4H-SiC in P63mc, Si on C's site next to Ti on Si's site, 4H polytype, charge +1, spin 1/2, on the quasi-cubic site of C and the quasi-cubic site of Si, about C3v symmetry, nucleus: Si with 4 C at 1.84 to 1.98 Å and 1 Ti at 2.57 Å, 4.62 Å from the atom with the most spin, mean of 3 alike / DD-PBE0 on HSE06 geometries (remark: the isotropic part lacks core polarization) / isotropic hyperfine interaction with the ²⁹Si nucleus -2.17 MHz / anisotropic HF interaction constant b for ²⁹Si (defined by A∥ = a + 2b) -3.30 MHz